Simulation summary

Task: estimate the PBEsol result for a neutral Br vacancy (site 4 of 4) in ferroelectric α-K2ZnBr4 (P21) (28-atom cell, from the pure elements).
Answer: defect formation energy 3.39 eV